| compound | system | functional | remark | result |
|---|---|---|---|---|
| chlorinated rutile TiO2(110), with 2.6 terminal Cl and 2.6 bridging Cl per nm² | C atom (bonded to 2 H, C and S) of intact adsorbed EtSH, coverage 0.87 per nm² | HSE06 ΔSCF on r2SCAN+rVV10 geometries | its lab check passed, but had no case like this | BE(C 1s) relative to E_vac of the surface prior to adsorption (single-line experimental calibration) 291.31 eV |
| clean Ru(0001) | surface Ru atom (bonded to 9 Ru, and to 2 C of the adsorbate; 0.1 Å above the adsorbate-free surface's top heavy atom; one of 2 alike) beside intact adsorbed (benzene)(1,3-cyclohexadiene)ruthenium, adsorption density 0.99 nm⁻² | PBEsol ΔSCF on r2SCAN+rVV10 geometries | its lab check passed, but had no case like this; partly dissociated, with a bond stretched by over 18% | EB(Ru 3d5/2) (EF = 0, calibrated to one experimental line) 279.74 eV; Ru 3d5/2 core-level shift with respect to the substrate line -0.25 eV |
| heavily doped ZnTe (F-43m) with 1.56% substitution of Te by Br ([Br] = 2.8×10²⁰ cm⁻³) | periodic dopant array, charge state q = 0, cell fixed to the undoped r2SCAN+rVV10 lattice, no SOC | DFT-r2SCAN | not checked against measurements | energy of the L valley above the CBM (undoped) 0.355 eV; L-valley energy relative to the conduction band edge (doped minus undoped) 0.104 eV |
| gaseous Hf(CH3CH2O)I3 | - | ωB97X-D3(BJ) | - | μ_tot 3.41 D |